amorphous HfO2 with 6.7 OH per nm², reaction [C6H6N]* + Hf(MeCp)2Me2 → Me* + [C6H6N]Hf(MeCp)2Me (Hf(MeCp)2Me2 = dimethylbis(methylcyclopentadienyl)hafnium) at a full inhibitor layer of aniline (bound by aniline + OH* → C6H6N* + H2O; 4.2 per nm²), 1.19 nm² cell / r2SCAN+rVV10 (remark: not checked against measurements; a higher saddle may lie on the way; crowded by its periodic images; from a constrained structure, not a true saddle; one patch of a glass that a learned potential made) / surface reaction barrier starting from the adsorbed state: 2.29 eV
layer of (001)-oriented m-HfO2 with an amorphous SiO2 underlayer, interstitial H (charge -1; 0.8 Å into the amorphous SiO2 from the interface; nearest its centre are H at 0.0 Å, Si at 1.5 Å and O at 2.2 Å) in a stack / PBEsol on HSE06 geometries (remark: atoms' shifts narrowly missed their lab check; one small model of the interface) / defect-induced initial-state Si 2p core-level shift for one atom 1.5 Å from the defect center: -0.76 eV / defect-induced initial-state O 1s core-level shift for one atom 2.2 Å from the defect center: -0.82 eV / defect-induced ΔEB(O 1s) (initial state, one atom 2.3 Å from the defect center, lower of 2 distinct values there): -0.74 eV / defect-induced O 1s XPS binding energy shift in the initial-state approximation for the one atom of the higher-valued of 2 types located 2.3 Å from the center of the defect: -0.46 eV / defect-induced initial-state O 1s core-level shift for one atom 2.4 Å from the defect center: -1.18 eV / defect-induced initial-state Hf 4f core-level shift for one atom 2.4 Å from the defect center: -0.33 eV
intermetallic PtAl2 (No. 225), hydrogen trapped by the aluminum vacancy, H next to 1 Pt and 1 Al, including the vacancy's formation, H taken from H2 gas, removed Al referred to the pure element / r2SCAN+rVV10 on rescaled r2SCAN geometries (remark: not checked against measurements) / E_sol (no ZPE): 2.52 eV / dissolution energy with r2SCAN zero-point correction: 2.54 eV
the gas-phase dissociation HfBr(NMe2) → Hf(NMe2) + Br / r2SCAN-D4//ωB97X-D3(BJ) (remark: not checked against measurements; the spin-orbit correction may lower a closed shell slightly too much) / bond dissociation energy at 0 K: 4.67 eV
Mo(110) surface covered by half a monolayer of oxygen on triply coordinated sites in a (2×1) pattern, reaction BuSH → SBu* + H* (by S-H scission, on the surface's metal atoms; BuSH = butanethiol), 1.12 nm² cell / optB88-vdW//r2SCAN+rVV10 (remark: r2SCAN+rVV10 missed its lab check on barriers) / surface reaction barrier starting from the adsorbed state: 0.43 eV / TS energy relative to separated reactants: -0.97 eV
TiF adsorbed on the Si/Ti-terminated Ti5Si3(0001) surface / optB88-vdW//rev-vdW-DF2 (remark: the same calculation in rev-vdW-DF2 missed its lab check) / formation energy E_f with respect to solid titanium and gaseous HF and H2: -2.36 eV
aqueous [Zn(C6H4O2)(OH)(H2O)]⁻, tetrahedral, singlet, ligand bound by 2 phenolic O; ligand, in any protonation state: catecholate / B3LYP-D4/C-PCM with 12 explicit outer waters / mean bond length from Zn to the ligand's phenolic O: 1.998 Å / average Zn–O(hydroxide) bond length: 1.924 Å / mean bond length ⟨Zn–Ow⟩: 2.050 Å / hydrogen-bond number NHB (donor: solute, acceptor: outer waters): 3 / number of HOH···solute hydrogen bonds from the outer waters: 7
monoclinic As2Se3 (P21/c), La on As's site, on the 4e site with 3 Se neighbours at a mean 2.42 Å / DD-RSH-CAM (remark: this charge state isn't settled) / shortest La–Se bond length, q = +2: 2.92 Å / off-centre displacement of the La atom at charge +2: 1.23 Å / shortest La–Se bond length, q = 0: 2.90 Å / off-centre displacement of the La atom at charge 0: 0.85 Å / shortest La–Se bond length, q = -2: 2.94 Å / off-centre displacement of the La atom at charge -2: 0.82 Å